crystal, symmetry, functional, median of the optical transition energies [eV]
alpha′-gallium(III) sulfide, "Cc, monoclinic", HSE03, 6.971